{"compound": "Cs1 I3 Tl1", "space_group": "Cmcm, no. 63", "method": "r2SCAN+rVV10", "least plasma energy over polarisations [eV]": 1.17, "share of sunlight that a flat surface absorbs [%]": 79, "plasmonic quality −ε1/ε2 at 633 nm": 0.00, "reflectance at 633 nm [%]": 24}
{"compound": "B1 La1 N1 Ni1", "space_group": "P4/nmm, no. 129", "method": "r2SCAN+rVV10", "net magnetic moment [μB/atom]": 0.00}